- Bi16O25 (I-42m, No. 121): r2SCAN+rVV10 E_form -1.28 eV per atom
- TaSi (Immm, No. 71): r2SCAN E_form -0.49 eV per atom